First-principles data

clean silicon (001) surface with a 2×1 reconstruction, reaction SiH4(g) → SiH3* + H* (dissociative adsorption; SiH3 goes to the Sb atom and H to the Si atom) at the two atoms of one dimer (bare Si and bare Sb), 2.36 nm² slab cell by r²SCAN+rVV10 (remark: other bonds change too; the saddle covers only part of the step) → d(Si–Sb) at the TS (bond formed) 3.43 Å, d(H–Si) at the TS (bond formed) 1.55 Å, d(Si–H) at the TS (bond cleaved) 2.10 Å, lower-bound estimate of the transition structure's imaginary frequency 466 1/cm